DFT results

An O atom (bonded to 2 In and 1 Zn at 1.92 to 2.13 Å) in a-InZnO (In:Zn = 1:1) (defect-free, melt-quenched sample 7) was studied in r2SCAN with semicore states (remark: such values missed their lab check; a learned potential made the glass), where its NQCC C_Q for ¹⁷O equals 5.26 MHz.
Within DD-RSH-CAM, La_Ga in α-Ga2O3 (space group R-3c, #167) (remark: a further charge may be stable) is found to have a highest stable defect charge state of 1 e.
the reaction of Sn(CH3)2(NH2)2 with NH3 to form Sn(CH3)(NH2)3 and CH4 in the gas phase was studied in transition-state theory with Eckart tunneling on PBE0-D3(BJ)//ωB97X-D3(BJ) (remark: the same calculation in ωB97M-V missed its lab check on rates), where its log₁₀ of the rate coefficient in cm³ molecule⁻¹ s⁻¹ at 100 °C in the high-pressure limit equals -34.0, its log₁₀ of the rate coefficient in cm³ molecule⁻¹ s⁻¹ at 200 °C in the high-pressure limit equals -29.8, its log₁₀ of the rate coefficient in cm³ molecule⁻¹ s⁻¹ at 300 °C in the high-pressure limit equals -26.9 and its log₁₀ of the rate coefficient in cm³ molecule⁻¹ s⁻¹ at 400 °C in the high-pressure limit equals -24.8.
A Ga atom (bonded to 5 O at 1.83 to 2.20 Å) in amorphous In-Ga-Zn oxide (In:Ga:Zn = 2:3:1) (defect-free, quenched sample 8) was studied in LAK on r2SCAN geometries (remark: such values missed their lab check; a learned potential made the glass; the sign means little, as η is near 1), where its quadrupole interaction constant C_Q of the ⁷¹Ga nucleus equals 13.6 MHz.